La2O5S2Zr2 [I4/mmm], under 6 GPa pressure / DFT-PBEsol / volume: 16.8 Å^3/atom